Formula  Symmetry  Case  Functional  Calculated band gap [eV]
Ge₂Si  #74  (100) surface, slab thickness 4.0 Å, H-passivated  HSE06@PBE  2.9
Na₄OBr₂  #139  (001) surface, 14.5 Å thick  HSE06@PBE  3.8
MgCdS₂  #156  -  HSE06@PBE  2.9
Ga₃NAs₂  #156  -  LDA  0.0